YInSe2 [R-3m, rhombohedral] by r2SCAN -> calculated Kane energy at the minimum direct band gap 0.03 eV, calculated optical absorption edge minus bandgap 0.95 eV
AgMoO2(AsO4) [Pbca, orthorhombic] by r2SCAN -> calculated Kane energy at the minimum direct band gap 0.01 eV
Ag2Te3 [C2], gap: HSE06, wavelength: 2000, thickness: 500 by r2SCAN+rVV10 -> calculated Kane energy at the minimum direct band gap 1.76 eV
BaSrSbO4 [P1, triclinic] by r2SCAN+rVV10 -> calculated Kane energy at the minimum direct band gap 1.28 eV
double perovskite LiSr2ReO6 [I4/m, tetragonal] by r2SCAN -> calculated Kane energy at the minimum direct band gap 0.00 eV
Ca2AsBr [R-3m, rhombohedral] by r2SCAN -> calculated Kane energy at the minimum direct band gap 1.68 eV, calculated optical absorption edge minus bandgap 0.32 eV
W2Sb3O9(BO3) [P1, triclinic] by r2SCAN -> calculated Kane energy at the minimum direct band gap 0.03 eV
RbNbS3 [P6_3mc, hexagonal] by r2SCAN+rVV10 -> calculated Kane energy at the minimum direct band gap 0.00 eV
Ba3In2UO9 [P-3m1, trigonal] by r2SCAN+rVV10 -> calculated Kane energy at the minimum direct band gap 0.00 eV
Rb2SnO2 [P2_12_12_1, orthorhombic] by r2SCAN+rVV10 -> calculated Kane energy at the minimum direct band gap 1.39 eV
Ba2ZrSnO6 [Fm-3m, cubic] by r2SCAN -> calculated Kane energy at the minimum direct band gap 0.00 eV
SrAs [P-62m, hexagonal], gap: HSE06, wavelength: 589, thickness: 500 by r2SCAN+rVV10 -> calculated Kane energy at the minimum direct band gap 0.25 eV
BaYAuTe3 [Cmcm, orthorhombic], gap: HSE06, wavelength: 589, thickness: 500 by r2SCAN -> calculated Kane energy at the minimum direct band gap 0.20 eV
β-Li3TaO4 by r2SCAN+rVV10 -> calculated Kane energy at the minimum direct band gap 0.01 eV
YAgMgS3 [P3m1, trigonal], gap: HSE06, wavelength: 589, thickness: 500 by PBEsol -> calculated Kane energy at the minimum direct band gap 1.25 eV
SiBCP [R3m, rhombohedral] by r2SCAN -> calculated Kane energy at the minimum direct band gap 0.84 eV
HgCd2Br6 [C2/m, monoclinic] by r2SCAN+rVV10 -> calculated Kane energy at the minimum direct band gap 0.00 eV
BiCdO3 [R3], gap: HSE06, wavelength: 589, thickness: 500 by r2SCAN -> calculated Kane energy at the minimum direct band gap 1.05 eV
Cs2Cd(SeO3)2 [R-3m, rhombohedral] by r2SCAN -> calculated Kane energy at the minimum direct band gap 0.00 eV
CaCuBO3 [P2_1/m, monoclinic] by r2SCAN+rVV10 -> calculated Kane energy at the minimum direct band gap 0.01 eV
BaCuTeF [P4/nmm] by r2SCAN+rVV10 -> calculated Kane energy at the minimum direct band gap 0.00 eV
CsInBr2Cl [I4/mmm, tetragonal] by r2SCAN+rVV10 -> calculated Kane energy at the minimum direct band gap 3.28 eV
K2MgCdP2 [Ibam, orthorhombic] by r2SCAN+rVV10 -> calculated Kane energy at the minimum direct band gap 2.50 eV, calculated optical absorption edge minus bandgap 0.14 eV
NaAg3S2 [Fd-3m, cubic] by r2SCAN -> calculated Kane energy at the minimum direct band gap 0.00 eV
Sc2MoO6 [P312] by r2SCAN+rVV10 -> calculated Kane energy at the minimum direct band gap 0.68 eV
g-C3N4 [P-6m2, hexagonal] by r2SCAN+rVV10 -> calculated Kane energy at the minimum direct band gap 0.02 eV
Ge2I3Br [R-3m, rhombohedral] by r2SCAN+rVV10 -> calculated Kane energy at the minimum direct band gap 0.37 eV, calculated optical absorption edge minus bandgap 0.42 eV
KMgSb [P4/nmm, tetragonal] by r2SCAN+rVV10 -> calculated Kane energy at the minimum direct band gap 0.00 eV, calculated optical absorption edge minus bandgap 0.27 eV
RbMgAs [P4/nmm] by r2SCAN+rVV10 -> calculated Kane energy at the minimum direct band gap 5.91 eV, calculated optical absorption edge minus bandgap 0.14 eV
MgGe2As2S2 [P-3m1, trigonal], gap: HSE06, wavelength: 589, thickness: 500 by r2SCAN+rVV10 -> calculated Kane energy at the minimum direct band gap 10.08 eV
NaAs [P2_12_12_1, orthorhombic] by r2SCAN -> calculated Kane energy at the minimum direct band gap 1.01 eV
KAuHg2H2 [Immm, orthorhombic] by r2SCAN+rVV10 -> calculated Kane energy at the minimum direct band gap 3.08 eV, calculated optical absorption edge minus bandgap 0.62 eV